Calculated properties

A two-dimensional structure of ZrTi<sub>2</sub>Sn<sub>2</sub>S<sub>10</sub> [C2/m] (thickness 1 layer) was studied in SOGGA (remark: doubtful: it includes the strain energy of another functional's geometry), where its heat of formation equals -0.94 eV atom⁻¹.

NiAuZn<sub>3</sub> [P2<sub>1</sub>/m] was studied in DFT-r2SCAN, where its calculated energy gap equals 0.00 eV.

K<sub>2</sub>OsRuO<sub>6</sub> [R-3m] was studied in DFT-PBEsol (remark: doubtful), where its spin polarization near E<sub>F</sub> equals 1.76 %.

A neutral S vacancy (site 2 of 2) in Pb<sub>6</sub>S<sub>2</sub>SeTe<sub>3</sub> [C2] (relative to the pure elements, supercell of 36 atoms) was studied in DFT-r2SCAN, where its formation energy E<sub>f</sub> equals 2.48 eV.

Within SevenNet-l3i5 (machine-learned potential), C incorporated on the Se sublattice in 2Ha-tantalum diselenide (1 out of 16) (remark: doubtful: it includes the strain energy of another functional's geometry) is found to have a substitution energy E<sub>sub</sub> of 3.22 eV.

Within DFT-r2SCAN, LaAl<sub>2</sub>Si<sub>2</sub> [Fmmm] is found to have a V/N of 19.3 Å³/atom.

Within DFT-HSE06, a neutral Sc-on-Zr antisite in Sc<sub>2</sub>Zr<sub>2</sub>Ag [I4/mmm] (25-atom supercell) is found to have a mean density of states in a window of roughly ±0.4 eV centred on E<sub>F</sub> of 1.003 states/eV per atom.

Within DFT-PBEsol, Ga incorporated on the Si sublattice (site 1 of 4) in ordered Sn<sub>0.2</sub>Si<sub>0.8</sub>C [P3m1] (1 out of 16) is found to have a substitution energy E<sub>sub</sub> of 1.91 eV.

Within DFT-HSE06, a neutral Fe-on-Co antisite (8-fold site) in FeCoAl [P3m1] (36-atom supercell) is found to have a maximum spin magnetic moment on a single atom of 3.157 Bohr magnetons.

The (110) surface of BaIr8P4 [I4/m] (14.6 Å film) was studied in HSEsol, where its calculated energy gap equals 0.00 eV.

The (110) surface of Hf5MnRh4 [P4/mmm] (9.0 Å film) was studied in DFT-r2SCAN, where its spin polarization near E<sub>F</sub> equals 1.34 % and its maximum spin magnetic moment on a single atom equals 3.599 Bohr magnetons.

Within DFT-PBEsol, a neutral K-on-Cs antisite in CsKO [C2/m] (36-atom cell, from the pure elements) is found to have a formation energy E<sub>f</sub> of 0.12 eV.

Within DFT-r2SCAN, the (1 1 0) facet of Ag<sub>2</sub>CdSiSe<sub>2</sub>Te<sub>2</sub> [Fmm2] (15.1-Å-thick slab) is found to have a calculated smallest valence-to-conduction band gap at the same k-point of 1.438 eV.

The (0 0 1) facet of Sc<sub>6</sub>FeZn<sub>5</sub> [Immm] (13.7-Å-thick slab) was studied in MACE-MPA-0 (machine-learned potential), where its specific surface energy equals 1.20 J/m².

NaCl-type cobalt monocarbide was studied in MS-B86bl, where its mean density of states in a window of roughly ±0.4 eV centred on E<sub>F</sub> equals 0.743 states/eV per atom.

A neutral Mn vacancy in MgMnHfSe<sub>4</sub> [Imma] (28-atom supercell) was studied in DFT-PBEsol (remark: doubtful: the average over energy may be far from the value at the Fermi level itself, and can even change the other way), where its mean density of states in a window of roughly ±0.4 eV centred on E<sub>F</sub> equals 0.196 states/eV per atom.